DFT (PBEsol) gives a neutral In-on-As antisite defect (6-fold site) in In2Ca3As4 (Pnnm) (supercell of 36 atoms) (remark: doubtful) a total spin moment ms of the cell of 0.223 Bohr magnetons and a highest spin magnetic moment among all atomic sites of 0.041 Bohr magnetons.